Calculated properties

DFT (PBEsol) run on rhombohedral Pb3SnSe3Te (R3m) finished: ΔHf = -0.47 eV/atom
r2SCAN meta-GGA run on trigonal CsK2Br3 (P-3m1) finished: softest optical mode frequency at q = 0 (negative if unstable) = 46.32 cm⁻¹, average ε∞ = 2.467, long-wavelength index of refraction (isotropic average) = 1.571, ne − no = 0.007
r2SCAN meta-GGA run on rhombohedral GaAl3Sb3As (R3m) finished: ΔHf = -0.32 eV/atom
DFT (PBEsol) run on NaAgS (P4/nmm) finished: shear modulus (VRH average) = 22.47 GPa, VRH Young's modulus = 58.35 GPa, elastic tensor component C11 = 82.85 GPa, elastic tensor component C12 = 24.73 GPa, elastic tensor component C13 = 34.81 GPa
TASK run on CsRbCdZrO4 (I-4) finished: CBM effective mass = 0.62 m_0
HSE06 hybrid DFT run on Nb3Mo (Fm-3m) finished: ΔHf = -0.05 eV/atom
AM05 run on rhombohedral LiScAlBiO6 (R3), -1.5% uniaxial strain parallel to [1-100] finished: strain-induced change in total energy = 1.445 meV per atom, uniaxial normal stress (compression negative) = -2.679 GPa
HSE06 hybrid DFT run on cubic Ce3SnO8 (Pm-3m) (remark: doubtful: the cell and its end members may not have kept one structure) finished: energy relative to the composition-weighted average of CeO2 and SnO2 in their Fm-3m forms = 89.35 meV per atom
PET-OMat-S (machine-learned potential) run on hexagonal TiNiAs (P63/mmc) finished: elastic tensor component C44 = 55.60 GPa, Hill-averaged Poisson ratio = 0.343, polycrystalline P-wave velocity = 5.486 km/s, transverse acoustic velocity vT in polycrystalline form = 2.682 km/s, elastic-constant Debye temperature TD = 372.8 K
r2SCAN meta-GGA run on tetragonal YScIn2N4 (P4/mmm) finished: volume = 12.9 Å³/atom
MACE-MPA-0+D3(BJ) (machine-learned potential) run on orthorhombic Ag2HgSnS2Te2 (Fmm2) finished: ΔHf = -0.16 eV/atom
r2SCAN meta-GGA run on hexagonal Au3Ag (P-6m2) finished: DOS within ~0.2 eV of EF = 0.273 states/eV per atom, average vF = 13.37 10⁵ m/s, isotropically averaged Drude plasma energy = 8.693 eV, ab-plane unscreened plasma frequency = 9.220 eV, intraband plasma frequency ωp (E ∥ c) = 7.528 eV, ρ0λ averaged over transport directions = 8.963 10⁻¹⁶ Ω m²